Simulation summary

compound, space group, theory, result
calcite-type AlBO3, R-3c, HSE06, theoretical lowest direct bandgap 8.09 eV; density 3.61 g/cc
Mn3GaN, "Cmcm, No. 63", r2SCAN, enthalpy of formation -0.4 eV/atom